| crystal | case | theory | remark | result |
|---|---|---|---|---|
| amorphous InGaZnO4 of low density (4.75 g/cm³) | In atom (neighbours O at 2.03, 2.04, 2.07 and 2.25 Å; nearest metal Ga at 3.25 Å), defect-free, quenched sample 3 | DFT (r2SCAN) | not checked against measurements; a learned potential made the glass | In 1s BE shift (initial state only) vs. mean In BE of the defect-free film 0.42 eV |
| amorphous InGaZnO_x (In/Ga/Zn molar ratio 4/1/1) | In atom (bonded to 6 O; 3.92 Å from the defect) at an O vacancy (charge 0; the missing O was bonded to 4 In; nearest metals In at 1.6 Å, In at 2.0 Å, In at 2.2 Å, In at 2.6 Å and Ga at 3.7 Å) | DFT (r2SCAN) | not checked against measurements; a learned potential made the glass; it may ionize in a larger cell; with the core hole its sign may differ | In 1s BE shift (initial state only) vs. mean In BE of the defect-free film -0.06 eV; initial-state indium 1s core-electron binding energy minus that of the same atom without the defect 0.03 eV |
| amorphous In2O3 | In atom (bonded to 5 O; 3.76 Å from the defect) at an O vacancy holding two H (charge +2; as one H on metal and a hydroxyl; the missing O was bonded to 4 In; nearest metals In at 2.1 Å, In at 2.5 Å, In at 2.8 Å, In at 2.9 Å and In at 3.5 Å) | DFT (r2SCAN) | not checked against measurements; a learned potential made the glass; without the cell's charged background, about 0.2 eV higher per unit of positive charge; with the core hole its sign may differ | In 1s BE shift (initial state only) vs. mean In BE of the defect-free film -0.06 eV; initial-state indium 1s core-electron binding energy minus that of the same atom without the defect 0.03 eV |
| amorphous InGaZnO_x (In/Ga/Zn molar ratio 4/2/3) | In atom (bonded to 5 O; 3.92 Å from the defect) at an O vacancy holding two H (charge 0; as two H on metals; the missing O was bonded to 3 In; nearest metals In at 1.9 Å, In at 2.2 Å, In at 2.3 Å, Zn at 2.9 Å and Zn at 3.2 Å) | DFT (r2SCAN) | not checked against measurements; a learned potential made the glass; with the core hole its sign may differ | In 1s BE shift (initial state only) vs. mean In BE of the defect-free film -0.23 eV; initial-state indium 1s core-electron binding energy minus that of the same atom without the defect -0.04 eV |
| amorphous InGaZnO_x (In/Ga/Zn molar ratio 3/1/1) | In atom (with a share of the trapped electrons; neighbours O at 2.15, 2.16, 2.20, 2.22 and 2.35 Å; nearest metal Ga at 2.96 Å; 1.93 Å from the defect) at an O vacancy (charge 0; the missing O was bonded to 2 In and 1 Ga; nearest metals Ga at 1.6 Å, In at 1.9 Å, In at 2.6 Å, In at 3.5 Å and In at 3.7 Å) | DFT (r2SCAN) | not checked against measurements; a learned potential made the glass; it may ionize in a larger cell; with the core hole its sign may differ | In 1s BE shift (initial state only) vs. mean In BE of the defect-free film -0.06 eV; initial-state indium 1s core-electron binding energy minus that of the same atom without the defect 0.49 eV |
| amorphous In-Zn mixed oxide with a molar In-to-Zn ratio of 1:1 | In atom (bonded to 5 O; 3.26 Å from the defect) at interstitial H (charge -1; as a hydroxyl; nearest metals Zn at 2.5 Å, In at 2.6 Å, In at 2.7 Å, Zn at 2.8 Å and In at 2.8 Å) | DFT (r2SCAN) | not checked against measurements; a learned potential made the glass; it may ionize in a larger cell; metals trap two of the electrons, and in HSE06 such forms are almost never as stable as charge +1; includes a lasting rearrangement of the glass; without the cell's charged background, about 0.2 eV higher per unit of positive charge; with the core hole its sign may differ | In 1s BE shift (initial state only) vs. mean In BE of the defect-free film 0.13 eV; initial-state indium 1s core-electron binding energy minus that of the same atom without the defect -0.21 eV |
| amorphous InGaZnO_x (In/Ga/Zn molar ratio 2/1/1) | In atom (bonded to 6 O; 2.87 Å from the defect) at an O vacancy (charge +2; the missing O was bonded to 4 In; nearest metals In at 2.1 Å, In at 2.2 Å, In at 2.6 Å, In at 2.9 Å and In at 3.5 Å) | DFT (r2SCAN) | not checked against measurements; a learned potential made the glass; without the cell's charged background, about 0.2 eV higher per unit of positive charge; with the core hole its sign may differ | In 1s BE shift (initial state only) vs. mean In BE of the defect-free film 0.43 eV; initial-state indium 1s core-electron binding energy minus that of the same atom without the defect 0.16 eV |
| amorphous In-Ga-Zn oxide (In:Ga:Zn = 5:1:3) | In atom (neighbours O at 2.03, 2.10, 2.25 and 2.26 Å; H at 1.85 Å; nearest metal Zn at 3.10 Å; 1.85 Å from the defect) at an O vacancy holding one H (charge +1; as H on metal; the missing O was bonded to 3 In and 1 Zn; nearest metals In at 1.9 Å, In at 2.5 Å, In at 2.5 Å, Zn at 2.6 Å and In at 3.3 Å) | DFT (r2SCAN) | not checked against measurements; a learned potential made the glass; includes a lasting rearrangement of the glass; without the cell's charged background, about 0.2 eV higher per unit of positive charge; with the core hole its sign may differ | In 1s BE shift (initial state only) vs. mean In BE of the defect-free film 0.37 eV; initial-state indium 1s core-electron binding energy minus that of the same atom without the defect 0.12 eV |